Calculated properties

According to r2SCAN+rVV10, BaPtTe (P6$_{3}$/mmc) (for T = 300 K) (remark: metallic, and in good metals electrons carry most of the heat; the lattice part leaves out scattering by electrons, so may be too high) has a phonon thermal conductivity in the a direction inside one 100 nm grain of 1.7 W/mK, an intragrain lattice thermal conductivity along b for a grain size of 100 nm of 1.7 W/mK and a lattice thermal conductivity along the c axis within a single 100 nm grain of 1.3 W/mK.

At the r2SCAN level, monoclinic DyNbO$_{4}$ (for T = 300 K) shows a phonon thermal conductivity in the a direction inside one 100 nm grain of 4.0 W/mK, an intragrain lattice thermal conductivity along b for a grain size of 100 nm of 3.0 W/mK and a lattice thermal conductivity along the c axis within a single 100 nm grain of 4.2 W/mK.

At the r2SCAN level, LuSF (R-3m) (for T = 600 K) shows a phonon thermal conductivity in the a direction inside one 100 nm grain of 2.3 W/mK, an intragrain lattice thermal conductivity along b for a grain size of 100 nm of 2.3 W/mK and a lattice thermal conductivity along the c axis within a single 100 nm grain of 1.9 W/mK.

At the r2SCAN+U level, BaMn$_{3}$(PO$_{4}$)$_{3}$ (Imma) (for T = 600 K) shows a phonon thermal conductivity in the a direction inside one 100 nm grain of 1.6 W/mK, an intragrain lattice thermal conductivity along b for a grain size of 100 nm of 1.2 W/mK and a lattice thermal conductivity along the c axis within a single 100 nm grain of 1.8 W/mK.

At the r2SCAN+U level, LaUO$_{2}$Cl$_{2}$ (P4mm) (for T = 300 K) shows a phonon thermal conductivity in the a direction inside one 100 nm grain of 3.7 W/mK, an intragrain lattice thermal conductivity along b for a grain size of 100 nm of 3.7 W/mK and a lattice thermal conductivity along the c axis within a single 100 nm grain of 1.2 W/mK.

According to r2SCAN, Sr$_{7}$Os$_{4}$O$_{19}$ (C2/m) (for T = 600 K) has a phonon thermal conductivity in the a direction inside one 100 nm grain of 0.90 W/mK, an intragrain lattice thermal conductivity along b for a grain size of 100 nm of 1.3 W/mK and a lattice thermal conductivity along the c axis within a single 100 nm grain of 1.1 W/mK.

At the r2SCAN+U level, BaMn(AsO$_{4}$)$_{2}$ (C2/m) (for T = 600 K) shows a phonon thermal conductivity in the a direction inside one 100 nm grain of 1.2 W/mK, an intragrain lattice thermal conductivity along b for a grain size of 100 nm of 2.0 W/mK and a lattice thermal conductivity along the c axis within a single 100 nm grain of 0.86 W/mK.

According to r2SCAN+rVV10, Sr$_{2}$GaSiP (P2$_{1}$/m) (for T = 300 K) has a phonon thermal conductivity in the a direction inside one 100 nm grain of 1.3 W/mK, an intragrain lattice thermal conductivity along b for a grain size of 100 nm of 3.7 W/mK and a lattice thermal conductivity along the c axis within a single 100 nm grain of 1.3 W/mK.

According to r2SCAN, CrV$_{3}$Se$_{6}$ (P-1) (for T = 300 K) has a phonon thermal conductivity in the a direction inside one 100 nm grain of 1.7 W/mK, an intragrain lattice thermal conductivity along b for a grain size of 100 nm of 1.6 W/mK and a lattice thermal conductivity along the c axis within a single 100 nm grain of 1.4 W/mK.

At the r2SCAN level, marcasite-type RuTe2 (Pnnm) (at 300 K) shows a phonon thermal conductivity in the a direction inside one 100 nm grain of 12 W/mK, an intragrain lattice thermal conductivity along b for a grain size of 100 nm of 11 W/mK and a lattice thermal conductivity along the c axis within a single 100 nm grain of 14 W/mK.

At the r2SCAN+U level, AgNiAlF6 (P-31c) (at 300 K) shows a phonon thermal conductivity in the a direction inside one 100 nm grain of 2.5 W/mK, an intragrain lattice thermal conductivity along b for a grain size of 100 nm of 2.5 W/mK and a lattice thermal conductivity along the c axis within a single 100 nm grain of 0.96 W/mK.

At the r2SCAN level, ordered Ba$_{0.75}$Sr$_{2.25}$AlO$_{4}$F (P422) (for T = 600 K) shows a phonon thermal conductivity in the a direction inside one 100 nm grain of 1.2 W/mK, an intragrain lattice thermal conductivity along b for a grain size of 100 nm of 1.2 W/mK and a lattice thermal conductivity along the c axis within a single 100 nm grain of 1.1 W/mK.